We ran harmonic transition-state theory on optB88-vdW//rev-vdW-DF2 on the bond scission of adsorbed CH2NH2 that gives CHNH2* and H* on molybdenum (321) (remark: the same calculation in rev-vdW-DF2 missed its lab check on barriers) and found that its log10 of the forward rate constant in s⁻¹ at 200 °C is 4.6, its log10 of the forward rate constant in s⁻¹ at 300 °C is 6.0, its log10 of the forward rate constant in s⁻¹ at 400 °C is 7.0 and its log10 k_b (s⁻¹ per site, unit coverages) at 300 °C is 4.0. When the bond scission of adsorbed CHNC(CH3)NC that gives CNC(CH3)NC* and H* on ruthenium (0001) is calculated with harmonic transition-state theory on optB88-vdW//rev-vdW-DF2 (remark: the same calculation in rev-vdW-DF2 missed its lab check on barriers), the log10 of the forward rate constant in s⁻¹ at 200 °C is 9.1, the log10 of the forward rate constant in s⁻¹ at 300 °C is 9.8, the log10 of the forward rate constant in s⁻¹ at 400 °C is 10.3 and the log10 k_b (s⁻¹ per site, unit coverages) at 300 °C is 6.2.